Calculated properties

Q: What does r2SCAN+rVV10 give for Cs$_{2}$PtI$_{4}$ (P4/mmm, #123)?
A: The density is 4.69 g/cm³, the energy above competing phases is 68 meV/atom and the cohesive energy is 2.97 eV/atom.

Task: estimate the DFT (r2SCAN) result for Tb$_{4}$CS$_{2}$ (Cmmm, #65).
Answer: density 7.37 g/cm³, energy above competing phases 28 meV/atom and states at Fermi level 0.48 per eV per atom

Q: What does DFT (r2SCAN) give for AgZnGaSe3 (Cm)?
A: The density is 5.49 g/cm³, the energy above competing phases is 21 meV/atom and the cohesive energy is 3.08 eV/atom.

Q: What does r2SCAN+rVV10 give for Sr$_{4}$TiN$_{4}$ (P$\bar{1}$, #2)?
A: The density is 4.61 g/cm³, the energy above competing phases is -9 meV/atom and the cohesive energy is 4.75 eV/atom.

Task: estimate the DFT (r2SCAN) result for Ca$_{2}$CuAlSe$_{4}$ (I$\bar{4}$2m, #121).
Answer: density 3.63 g/cm³, energy above competing phases 230 meV/atom and cohesive energy 4.03 eV/atom

Q: What does DFT (r2SCAN) give for MnGaAl$_{3}$ (Imma, #74)?
A: The density is 4.33 g/cm³, the energy above competing phases is 99 meV/atom, the cohesive energy is 3.45 eV/atom and the states at Fermi level is 0.30 per eV per atom.

Q: What does DFT (r2SCAN) give for BaCu2Se2 (Pnma)?
A: The density is 6.47 g/cm³, the energy above competing phases is 1 meV/atom and the cohesive energy is 4.03 eV/atom.

Task: estimate the DFT (r2SCAN) result for LaCu$_{3}$ (Cmcm, #63).
Answer: density 7.79 g/cm³, energy above competing phases 25 meV/atom, cohesive energy 4.04 eV/atom and states at Fermi level 0.47 per eV per atom

Q: What does DFT (r2SCAN) give for Sc$_{6}$MoO$_{12}$ (R$\bar{3}$, #148)?
A: The density is 4.31 g/cm³, the energy above competing phases is 9 meV/atom and the cohesive energy is 6.86 eV/atom.

Q: What does DFT (r2SCAN) give for ordered In$_{1.5}$Al$_{0.5}$O$_{3}$ (R3, #146)?
A: The density is 6.73 g/cm³, the energy above competing phases is 61 meV/atom and the cohesive energy is 4.94 eV/atom.

Task: estimate the r2SCAN+rVV10 result for La5Bi3 (P63/mcm).
Answer: density 8.06 g/cm³, energy above competing phases 12 meV/atom and cohesive energy 4.61 eV/atom

Q: What does DFT (r2SCAN) give for La2Ni4ZnSi3 (P-4m2)?
A: The density is 6.75 g/cm³, the energy above competing phases is 6 meV/atom, the cohesive energy is 4.88 eV/atom and the states at Fermi level is 0.55 per eV per atom.

Task: estimate the DFT (r2SCAN) result for Ca$_{2}$BiVO$_{6}$ (Cmc2$_{1}$, #36).
Answer: density 4.93 g/cm³, energy above competing phases -40 meV/atom and cohesive energy 5.52 eV/atom

Q: What does DFT (r2SCAN) give for CoAl$_{5}$ (I4/mcm, #140)?
A: The density is 3.51 g/cm³, the energy above competing phases is 30 meV/atom, the cohesive energy is 4.01 eV/atom and the states at Fermi level is 0.25 per eV per atom.

Task: estimate the DFT (r2SCAN) result for Mn$_{7}$ZnN$_{2}$ (P4/mmm, #123).
Answer: density 6.54 g/cm³, energy above competing phases -24 meV/atom, cohesive energy 3.72 eV/atom and states at Fermi level 0.24 per eV per atom

Q: What does DFT (r2SCAN) give for PdSb$_{3}$ (Im$\bar{3}$, #204)?
A: The density is 7.30 g/cm³, the energy above competing phases is 18 meV/atom, the cohesive energy is 3.17 eV/atom and the states at Fermi level is 0.53 per eV per atom.

Q: What does r2SCAN+rVV10 give for Y$_{5}$CdTe$_{4}$ (I4/m, #87)?
A: The density is 6.10 g/cm³, the energy above competing phases is 13 meV/atom, the cohesive energy is 4.62 eV/atom and the states at Fermi level is 0.35 per eV per atom.

Task: estimate the r2SCAN+U result for Zn2CoTeO6 (C2/c).
Answer: density 5.97 g/cm³ and energy above competing phases -17 meV/atom

Q: What does r2SCAN+U give for In$_{2}$MoO$_{6}$ (P4$_{2}$/mnm, #136)?
A: The density is 6.32 g/cm³ and the energy above competing phases is 71 meV/atom.

Q: What does DFT (r2SCAN) give for Mn3Co4Si (R-3m)?
A: The density is 7.96 g/cm³, the energy above competing phases is 36 meV/atom, the cohesive energy is 4.46 eV/atom and the states at Fermi level is 0.54 per eV per atom.

When Ga2O3 (C2/m) is measured, the density is 5.9 g/cm³ (β) and the cohesive energy is 4.94 eV per atom (heats of formation).
Q: What does DFT (r2SCAN) give for beta-Ga2O3 (C2/m)?
A: The density is 5.93 g/cm³, the energy above competing phases is -335 meV/atom and the cohesive energy is 4.93 eV/atom.

Task: estimate the DFT (r2SCAN) result for CaZn$_{2}$O$_{3}$ (Immm, #71).
Answer: density 5.26 g/cm³, energy above competing phases 111 meV/atom and cohesive energy 4.29 eV/atom

Q: What does DFT (r2SCAN) give for TaNb4C5 (Immm)?
A: The density is 9.06 g/cm³, the energy above competing phases is 10 meV/atom, the cohesive energy is 7.82 eV/atom and the states at Fermi level is 0.35 per eV per atom.

Q: What does DFT (PBEsol) give for Cu$_{3}$TiTe$_{4}$ (P$\bar{4}$3m, #215)?
A: The density is 6.36 g/cm³, the energy above competing phases is 25 meV/atom and the states at Fermi level is 0.81 per eV per atom.

Q: What does r2SCAN+rVV10 give for ordered Mg$_{0.2}$Zn$_{0.8}$Te (I$\bar{4}$, #82)?
A: The density is 5.27 g/cm³, the energy above competing phases is 10 meV/atom and the cohesive energy is 2.73 eV/atom.

Q: What does DFT (r2SCAN) give for Mg$_{2}$ZnP$_{2}$ (P3m1, #156)?
A: The density is 3.19 g/cm³, the energy above competing phases is 15 meV/atom and the cohesive energy is 2.97 eV/atom.

Task: estimate the DFT (r2SCAN) result for Rb$_{6}$AlSb$_{3}$ (P2$_{1}$/m, #11).
Answer: density 3.67 g/cm³, energy above competing phases -28 meV/atom and cohesive energy 2.14 eV/atom

Task: estimate the DFT (r2SCAN) result for Tm2Ta2C3 (C2/m).
Answer: density 11.69 g/cm³, energy above competing phases -4 meV/atom and states at Fermi level 0.41 per eV per atom

Q: What does DFT (r2SCAN) give for Fe$_{3}$Mo$_{5}$N$_{8}$ (C2/m, #12)?
A: The density is 8.04 g/cm³, the energy above competing phases is 27 meV/atom, the cohesive energy is 5.46 eV/atom and the states at Fermi level is 0.20 per eV per atom.

Q: What does r2SCAN+U give for HfV2O7 (Pa-3)?
A: The density is 3.73 g/cm³ and the energy above competing phases is -39 meV/atom.

Task: estimate the DFT (r2SCAN) result for La$_{3}$ZnO (Imma, #74).
Answer: density 6.56 g/cm³, energy above competing phases 16 meV/atom, cohesive energy 4.58 eV/atom and states at Fermi level 0.64 per eV per atom

Q: What does DFT (r2SCAN) give for MgCr$_{2}$Se$_{4}$ (Fd$\bar{3}$m, #227)?
A: The density is 4.80 g/cm³, the energy above competing phases is -17 meV/atom and the cohesive energy is 3.72 eV/atom.